Simulation summary

r²SCAN run on YScPt in P31m, Hf substituting for Y, 1 in 9 finished: substitution energy E_sub = 0.59 eV
GGA-PBEsol run on Ir3Rh in P63/mmc, (0001) surface, 6.6 Å film finished: DOS within ~0.2 eV of EF = 1.699 states/eV per atom